compound	symmetry	case	method	remark	result	measured
Au1 O4 S1	#82	-	HSE06	-	energy of formation -0.68 eV per atom	-
SrTa2O6	P-31m	on the lattice of BaTa2O6	N12-SX	-	calculated band gap 6.13 eV	unstrained SrTa2O6 (phase not stated): band gap 4.4 eV (powder)
TiTa2W3N6	P3m1	-	PET-OMat-S (machine-learned potential)	-	shear modulus (Hill average) 169.3 GPa; Young's modulus (Hill average) 432.8 GPa; elastic constant C11 584.4 GPa; elastic constant C12 177.8 GPa; elastic constant C13 199.3 GPa; elastic constant C33 609.0 GPa	-
Zr-Os-Sn compound ZrOsSn	#189	-	HSE06	-	calculated band gap 0.00 eV	-
cadmium mercury telluride (Cd₃HgTe₄)	#215	-	PET-MAD-S 1.6 (machine-learned potential)	without LO-TO splitting	top optical phonon 140 cm⁻¹	-
zinc indium nitride (Zn₂InN)	#166	-	PBEsol	without LO-TO splitting	top optical phonon 335 cm⁻¹	-
barium magnesium copper phosphide (BaMgCu₂P₂)	#164	-	PET-OMat-S (machine-learned potential)	without LO-TO splitting	top optical phonon 257 cm⁻¹	-
Ba-Cu-In compound BaCuIn₃	#221	-	r²SCAN	-	density of states within about 0.2 eV of the Fermi level 0.638 states/eV per atom; Drude plasma energy (mean over directions) 6.143 eV; resistivity times mean free path, ρλ (mean over directions) 10.78 10⁻¹⁶ Ω m²	-